{"compound": "amorphous In-Ga-Zn-O (In:Ga:Zn = 2:3:1)", "system": "O atom (bonded to 1 In, 2 Ga and 1 Zn at 1.89 to 2.33 Å), defect-free, melt-quenched sample 4", "method": "HSE06 on r2SCAN geometries", "remark": "such values missed their lab check; a learned potential made the glass", "nuclear quadrupole coupling constant C_Q of ¹⁷O [MHz]": -2.94}